First-principles data

Within r²SCAN, NbAlSr$_{2}$O$_{6}$ (No. 225) (-1% biaxial strain in the (110) plane) (remark: without LO-TO splitting) is found to have a highest zone-center phonon of 866 cm⁻¹.
Within r²SCAN, MgZrMn4 (F-43m) (remark: without LO-TO splitting) is found to have a highest zone-center phonon of 315 cm⁻¹.
Mg$_{4}$Sb$_{2}$O (No. 139) was studied in MACE-MPA-0 (machine-learned potential) (remark: without LO-TO splitting), where its highest zone-center phonon equals 316 cm⁻¹.
Within GGA-PBEsol, Hg$_{2}$Mg$_{2}$Se$_{3}$Te (No. 156) (+2% biaxial strain in the (0001) plane) (remark: without LO-TO splitting) is found to have a highest zone-center phonon of 293 cm⁻¹.
InLaSe$_{2}$ (No. 160) was studied in SevenNet-l3i5 (machine-learned potential) (remark: without LO-TO splitting), where its highest zone-center phonon equals 134 cm⁻¹.
Within EAM (force field), h-Al$_{2}$Ti (+2.25% shear strain between [100] and [001]) (remark: without LO-TO splitting) is found to have a highest zone-center phonon of 404 cm⁻¹.
Cu3VS2Te2 (Cmm2) was studied in GGA-PBEsol (remark: without LO-TO splitting), where its highest zone-center phonon equals 429 cm⁻¹.
Within MACE-MPA-0 (machine-learned potential), Al$_{4}$Hf$_{2}$La (No. 139) (remark: without LO-TO splitting) is found to have a highest zone-center phonon of 281 cm⁻¹.